DFT results

r2SCAN+rVV10 predicts that the reaction H* + H* → H2(g) (recombinative desorption) at two neighbouring top atoms (Si-H and Si-H) on 4H-SiC(0001):H (surface cell area 0.98 nm²) (remark: this method missed its lab check on barriers; a spin crossing wasn't calculated; a structure isn't fully relaxed; its electronic state is in doubt) has a ΔE‡_rev (adsorbed products) of 0.02 eV.
HSE06-D3(BJ)//r2SCAN+rVV10 predicts that the reaction O-H* + InMe3 → O-InMe2* + CH4 (first ligand exchange) on hydroxylated anatase TiO2(001), with 4.7 terminal OH per nm² (1.28 nm² cell) (remark: r2SCAN+rVV10 missed its lab check on barriers; other bonds change too) has a ΔE‡_rev (adsorbed products) of 1.46 eV.
ωB97M-V//r2SCAN+rVV10 gives the etch step (*CH2)(*O)2SiF + CH3F(g) → (*O)2SiF2 + *CH2(CH3) (CH3F breaking the Si-C back bond; CH2 in place of one of the site's O neighbours) on hydroxylated α-cristobalite SiO2(101) with 4.9 single silanols per nm² (surface unit cell of 1.63 nm²) (remark: r2SCAN+rVV10 missed its lab check on barriers; the product probably lies well above its usual form) an E_a,rev of 4.15 eV.
RPBE//r2SCAN+rVV10 gives the reaction Ge2H6(g) → GeH3* + GeH3* (dissociative adsorption; GeH3 goes to the Si atom and GeH3 to the Ge atom) at the two atoms of one dimer (bare Si and bare Ge) on otherwise H-covered Si(001)-2×1 (2.36 nm² cell) (remark: r2SCAN+rVV10 missed its lab check on barriers; a lower path may exist; other bonds change too; the product isn't quite the equation's) a reverse reaction barrier of 1.05 eV.
HISS predicts that an O vacancy near the interface of amorphous Al2O3 on amorphous In3GaZn2O8 (1.7 Å into the amorphous In3GaZn2O8 from interface 2, total charge +2, reaction: H in the O vacancy + H on a nearby anion → the vacancy + H2) (remark: one path at one site in one model; may include a change elsewhere in the stack; the products have a lower arrangement; not checked against measurements) has an activation energy of the reverse reaction of 0.11 eV and a total-energy change from initial to final state of 1.47 eV.
rev-vdW-DF2//r2SCAN+rVV10 predicts that the etch step *Ru + *Br → RuBr(g) (the Ru is an adatom, and takes Br from the terrace) on Ru(0001) with its terrace covered by 1.0 Br per nm² (surface unit cell of 1.01 nm²) (remark: not checked against measurements; a structure isn't fully relaxed; its electronic state is in doubt) has a barrier for the reverse step, starting from the adsorbed products of 0.04 eV.
rev-vdW-DF2//r2SCAN+rVV10 gives the etch step (*Si)3Si(OH) + HCl(g) → (*Si)3SiCl + H2O(g) (HCl replacing OH) on Si(111) surface with each topmost Si atom capped by a single OH (1.15 nm² supercell) (remark: r2SCAN+rVV10 missed its lab check on barriers; a higher saddle may lie on the way; a lower path may exist; the saddle covers only a later part of the step; the saddle covers only part of the step) a ΔE‡_rev (adsorbed products → TS) of 0.41 eV.
r²SCAN predicts that an As DB (AsGaIn back-bonded) near Al2O3/In0.5Ga0.5As(001) with As termination (1.3 Å into the In0.5Ga0.5As from interface 1, the upper As-terminated (001) face of In0.5Ga0.5As against Al2O3, total charge +1, reaction: As-H + H on an anion → bare As + H2) (remark: one path at one site in one model; a lower spin state wasn't relaxed; not checked against measurements) has an activation energy of the reverse reaction of 1.27 eV.
r2SCAN+rVV10 gives the etch step (*Ge)(*GeH)2GeH + HCl(g) → (*Ge)(*GeH)2GeCl + H2(g) (HCl replacing H) on Ge(110), with one H on each top Ge atom (1.36 nm² cell) (remark: this method missed its lab check on barriers; a state may be no true minimum) a ΔE‡_rev (adsorbed products → TS) of 1.90 eV.
RPBE//r2SCAN+rVV10 gives the etch step *IrF + *F → IrF2(g) (the Ir is an adatom, and takes F from the terrace) on Ir(111) with its terrace covered by 3.9 F per nm² (surface unit cell of 1.02 nm²) (remark: not checked against measurements; a higher saddle may lie on the way; a structure isn't fully relaxed; the product is barely a minimum) a barrier for the reverse step, starting from the adsorbed products of -0.02 eV.
HSE06 predicts that an O vacancy near the interface of orthorhombic Hf0.5Zr0.5O2(100) on amorphous Al2O3 (0.7 Å into the amorphous Al2O3 from interface 1, total charge +2, reaction: H in the O vacancy + H on a nearby anion → the vacancy + H2) (remark: one path at one site in one model; not checked against measurements) has an activation energy of the reverse reaction of 0.21 eV.
HISS gives regular O atom near the a-SiO2/a-InGaZnO4 interface (3.1 Å into the amorphous InGaZnO4 from interface 2, total charge +1, reaction: O-H → H on another O, sought towards the channel's middle) (remark: one path at one site in one model; not checked against measurements) an activation energy of the reverse reaction of 0.15 eV.
r2SCAN+rVV10 predicts that the reaction HfCl3* → HfCl2* + Cl* (further dissociation; following HfCl4 → HfCl3* + Cl*; the grafted Hf is bonded to one N of the surface) on bare TiN(100) (1.16 nm² cell) (remark: not checked against measurements; a lower path may exist) has a reverse reaction barrier of 0.17 eV.
r²SCAN predicts that a silicon dangling bond with two O back-bonds and one Si back-bond near the SiO2/Si(001) interface (model no. 2) (0.9 Å into the amorphous SiO2 from interface 1, total charge 0, reaction: Si-H + H2O → Si-OH + H2) (remark: one path at one site in one model; the products have a lower arrangement; not checked against measurements) has an activation energy of the reverse reaction of 1.42 eV and a total-energy change from initial to final state of 0.05 eV.
HISS gives a Si dangling bond (backed by three Si, a centre of the Pb family) near the interface of Si(001)/Si4O5N2 interface (0.9 Å into the Si from interface 1, total charge 0, reaction: Si• + HF → Si-F + H) (remark: one path at one site in one model; a route with other bond changes is lower; the released atom ends up bonded, not free; an end point may not be fully relaxed; more than one step, with one saddle converged; not checked against measurements) an activation energy of the reverse reaction of 1.46 eV.
HSE06 predicts that near-interface oxygen vacancy in a-ZrO2/a-Al2O3 (0.1 Å into the amorphous Al2O3 from interface 1, total charge 0, reaction: the O vacancy + H2 → 2 H on its cations) (remark: one path at one site in one model; the H2 is bound to the site; a doubtful saddle; no saddle lies above both ends; not checked against measurements) has an activation energy of the reverse reaction of 1.33 eV.
r²SCAN gives a regular Si-O bond near the interface of SiO2 on the polar faces of 4H-SiC (0.1 Å into the amorphous SiO2 from interface 1, the Si face, (0001), of 4H-SiC against SiO2, total charge 0, reaction: Si-O + H2 → Si-H + H-O) (remark: one path at one site in one model; not checked against measurements) an activation energy of the reverse reaction of 0.78 eV.
HISS gives an N DB with two Si back bonds near the Si3N4/(001) Si interface (0.1 Å into the Si from interface 2, total charge +1, reaction: N-H → bare N + H in a nearby bond) (remark: one path at one site in one model; the products have a lower arrangement; not checked against measurements) an activation energy of the reverse reaction of 0.43 eV.
RPBE gives the •Si≡Si3 defect near the Al2O3/Si(001) interface (0.9 Å into the Si from interface 1, the upper (001) face of Si against Al2O3, total charge 0, reaction: Si-H → bare Si + H in a nearby bond) (remark: one path at one site in one model; the products have a lower arrangement; the same calculation in HSE06 missed its lab check) an activation energy of the reverse reaction of 0.33 eV and a total-energy change from initial to final state of 1.40 eV.
HISS gives near-interface oxygen vacancy in a-HfO2/a-In3GaZn2O8 (0.8 Å into the amorphous HfO2 from interface 1, total charge +2, reaction: H in the O vacancy + H on a nearby anion → the vacancy + H2) (remark: one path at one site in one model; may include a change elsewhere in the stack; not checked against measurements) an activation energy of the reverse reaction of 0.89 eV.
HSE06 gives a Si dangling bond (backed by two Si and one Ge, a model of the Pb1 centre) near the interface of SiO2 on Si0.5Ge0.5(001) strained to Si (1.0 Å into the Si0.5Ge0.5 from interface 1, total charge +1, reaction: Si-H + H on an anion → bare Si + H2) (remark: one path at one site in one model; the products have a lower arrangement; this method missed its lab check) an activation energy of the reverse reaction of 0.21 eV.
r²SCAN predicts that a dangling bond of N3≡Ga• type near the SiO2 interface with both polar faces of GaN (0.7 Å into the GaN from interface 1, the Ga face, (0001), of GaN against SiO2, total charge 0, reaction: Ga-H + H′2 → Ga-H′ + HH′) (remark: one path at one site in one model; an end point may not be fully relaxed; more than one step, with one saddle converged; the path dips below its end; not checked against measurements) has an activation energy of the reverse reaction of 1.12 eV.
r²SCAN predicts that a V_O defect in the vicinity of the interface between a-Al2O3 and the (11-20) surface of ZnO (3.8 Å into the ZnO from interface 1, total charge +1, reaction: H in the O vacancy → the vacancy + H on a nearby anion) (remark: one path at one site in one model; the products have a lower arrangement; not checked against measurements) has an activation energy of the reverse reaction of 1.21 eV and a total-energy change from initial to final state of 0.74 eV.
r²SCAN predicts that Si• with Ge, O and Si back bonds near the interface of HfO2/SiO2 on Si0.5Ge0.5(001) coherently strained to Si (0.4 Å into the Si0.5Ge0.5 from interface 4, the lower (001) face of Si0.5Ge0.5 against SiO2, total charge +1, reaction: Si-H + H on an anion → bare Si + H2) (remark: one path at one site in one model; the same calculation in HSE06 missed its lab check) has an activation energy of the reverse reaction of 0.71 eV.